First-principles data

## B2InN7Sc4 (Cm), -0.5% isotropic strain within the (001) plane
BLYP results
calculated band gap: 0.88 eV